Calculated properties

A neutral copper-on-scandium antisite in ScCu4Al in F-43m (24-atom host supercell) was studied in DFT-LDA, where its N(E) within ~0.4 eV of E_F equals 0.386 states/eV per atom.
Within TM, a neutral Ge vacancy (site 2 of 2) in GeSiC3 in Cm (50-atom cell) is found to have a N(E) within ~0.4 eV of E_F of 0.125 states/eV per atom.
Within N12, silver substituting for titanium in C11b Ti2Pd (1 out of 18) is found to have a N(E) within ~0.4 eV of E_F of 0.989 states/eV per atom.
The neutral platinum vacancy in ScPtPdZn in I-4m2 (32-atom host supercell) was studied in r2SCAN meta-GGA, where its N(E) within ~0.4 eV of E_F equals 0.406 states/eV per atom.
CaRhZn in Pnma was studied in r2SCAN meta-GGA, where its N(E) within ~0.4 eV of E_F equals 0.405 states/eV per atom.
Within optB88-vdW, TaW2 in I4/mmm is found to have a N(E) within ~0.4 eV of E_F of 0.424 states/eV per atom.
Sc substituting for Zr in Zr2Ag3 in I4/mmm (1 in 10) was studied in DFT (PBEsol), where its N(E) within ~0.4 eV of E_F equals 0.485 states/eV per atom.
Within r2SCAN+SOC, gold substituting for indium in TiAl3-type Pd3In in I4/mmm (1 out of 8) is found to have a N(E) within ~0.4 eV of E_F of 0.641 states/eV per atom.
Boron substituting for carbon (next to 6 Zr) in ZrTaCSn in P-3m1 (1 out of 8) was studied in HSE06 hybrid DFT, where its N(E) within ~0.4 eV of E_F equals 0.308 states/eV per atom.
A neutral scandium-on-magnesium antisite in Mg3Sc3Rh2 in P-62m (24-atom host supercell) was studied in DFT (PBEsol), where its N(E) within ~0.4 eV of E_F equals 0.778 states/eV per atom.
Within rev-vdW-DF2, indium substituting for aluminum (site 3 of 4) in Ti3Al7 in P-1 (1 out of 21) is found to have a N(E) within ~0.4 eV of E_F of 0.471 states/eV per atom.
Within r2SCAN+rVV10, gamma-Ti3O5 in C2/c (remark: doubtful: the average over energy may be far from the value at the Fermi level itself, and can even change the other way) is found to have a N(E) within ~0.4 eV of E_F of 0.659 states/eV per atom.